Calculated properties

ligand substitution reaction [Y(H₂O)₈]³⁺ + NH₂OH → [Y(NH₂OH)(H₂O)₇]³⁺ + H₂O in water, ligand, in any protonation state: hydroxylamine by ωB97M-V/SMD//B3LYP-D4 with no outer waters (remark: this method missed its lab check; the method's mean absolute error on like measurements is 8.1 log units) → log₁₀ K_bind (25 °C) 0.1, ΔG°_rxn(25 °C) -0.8 kJ/mol
gaseous RuO(OH)⁻, singlet, anion of: hydroxooxoruthenium by B2GP-PLYP-D3(BJ)//ωB97X-D3(BJ) (remark: a ground state's spin is unsure) → quintet-state electronic energy relative to the singlet state 0.39 eV, ΔE(singlet → triplet) excluding zero-point energy 0.32 eV